Simulation summary

amorphous InGaZnO<sub>4</sub> (a-InGaZnO<sub>4</sub>), O atom (bonded to 1 In and 2 Ga; 2.76 Å from the defect) at interstitial H (charge -1; as H on metal; nearest metals Zn at 1.7 Å, Ga at 1.9 Å, In at 3.0 Å, In at 3.3 Å and Zn at 3.4 Å) by r2SCAN (remark: such values missed their lab check; a learned potential made the glass; usually not the lowest form at this charge) -> C_Q (e²qQ/h) of ¹⁷O 5.87 MHz, asymmetry parameter of the nuclear quadrupole interaction 0.30